SrLaCo2Si2 (P4mm) | r2SCAN | DOS at the Fermi level: 0.63 per eV per atom
WNi4Rh (C2/m) | r2SCAN | electric field gradient V_zz at W: 3.83 ×10²¹ V/m² | quadrupole asymmetry parameter for tungsten: 0.48 | electric field gradient V_zz at Rh: 4.74 ×10²¹ V/m² | quadrupole asymmetry parameter for rhodium: 0.19
La2MgPd4Al3 (P-4m2) | r2SCAN | average volume per atom: 20 A^3/atom
Tl5IBr4 (I4/mmm) | r²SCAN+rVV10 | closest Tl–Br contact distance: 3.27 Å | closest Tl–I contact distance: 3.34 Å
PaPuGe2O8 (I-4m2) | HSE06 | calculated smallest valence-to-conduction band separation at the same k-point: 1.91 eV
Ba6Sn2N (P21/c) | r2SCAN | average QTAIM charge of Ba: 1.10 e | average QTAIM charge of Sn: -2.21 e | average QTAIM charge of N: -1.84 e
Ca2Co2RhIr2B4 (Fmmm) | r2SCAN | σ_abs/V for a small spherical nanoparticle in water at λ = 400–700 nm: 18 μm²/μm³ | σ_abs/V for a small spherical nanoparticle in water at λ = 700–1350 nm: 6.0 μm²/μm³
Tl2AlCr2Te6 (C2/m) | r²SCAN+rVV10 | average QTAIM charge of Tl: 0.47 e | average QTAIM charge of Al: 1.94 e | average QTAIM charge of Cr: 1.01 e | average QTAIM charge of Te: -0.82 e
SrCuGaF6 (C2) | r2SCAN | hole effective mass m_h* at 2° from [100]: 16 m_0 | m_h* along b: 19 m_0
NaLa3SiS7 (P63) | HSE06 | calculated smallest valence-to-conduction band separation at the same k-point: 3.10 eV | calculated band gap in the presence of spin-orbit coupling: 2.89 eV
La2Ir5B2 (R-3m) | r2SCAN | Re(ε) at 633 nm: 5.0 | imaginary dielectric function ε_2(633 nm): 23
LuNbO4 (C2/m) | r2SCAN | average Bader volume per Lu atom: 12.6 Å^3 | average Bader volume per Nb atom: 9.5 Å^3 | average Bader volume per O atom: 16.1 Å^3
CmI2Cl (C2/m) | r²SCAN+rVV10 | M_tot: 0.00 μB per formula unit
TiNb12In3 (Pmmm) | r2SCAN | R at λ = 450 nm: 56 % | R at λ = 550 nm: 59 % | R at λ = 633 nm: 60 % | R at λ = 650 nm: 61 %
NiRh4Pt3 (I4/mmm) | r2SCAN | magnitude of the Ni spin magnetic moment with spin-orbit coupling: 1.08 μB | magnitude of the Rh spin magnetic moment with spin-orbit coupling: 0.51 μB | magnitude of the Pt spin magnetic moment with spin-orbit coupling: 0.25 μB | total spin magnetization with SOC: 3.72 μB per formula unit
C14H16S4 (P-1) | r²SCAN+rVV10 | average Bader volume per C atom: 9.3 Å^3 | average Bader volume per H atom: 6.7 Å^3 | average Bader volume per S atom: 22.7 Å^3
Mn3AlC (Pm-3m) | r2SCAN | Re(ε) at 633 nm: 1.2 | imaginary dielectric function ε_2(633 nm): 19
La(SO4)Cl (P21/c) | r2SCAN | stiffness coefficient c11: 90.5 GPa | stiffness coefficient c12: 41.6 GPa | stiffness coefficient c13: 36.1 GPa | stiffness coefficient c22: 103 GPa | stiffness coefficient c23: 37.6 GPa | stiffness coefficient c33: 68.5 GPa
RbAgIrF6 (C2) | r2SCAN | iridium site moment: 0.51 μB
Nb3Ru4Sn (Pmma) | r2SCAN | average QTAIM charge of Nb: 1.18 e | average QTAIM charge of Ru: -0.97 e | average QTAIM charge of Sn: 0.33 e
MgPdSn3 (C2/m) | r2SCAN | ω_p: 4.23 eV | r.m.s. Fermi speed: 7.16 ×10⁵ m/s | ρ·λ: 20.9 ×10⁻¹⁶ Ω m² | smallest principal plasma frequency: 3.35 eV | largest principal value of ω_p: 5.30 eV | electrical resistivity times electron mean free path (ρ·λ) for transport along the best axis: 14.3 ×10⁻¹⁶ Ω m²
MgAu5Ge (P4/mmm) | r2SCAN | closest Au–Ge contact distance: 2.65 Å | shortest Au–Au distance: 2.90 Å | closest Mg–Au contact distance: 2.90 Å
Ca6Si5N2 (Pmmn) | r2SCAN | Ca-3d N(E_F) per eV per Ca atom: 0.11 | Si-3p N(E_F) per eV per Si atom: 0.14 | N-2p N(E_F) per eV per N atom: 0.047
Y13In2 (P-1) | r2SCAN | average QTAIM charge of Y: 0.37 e | average QTAIM charge of In: -2.37 e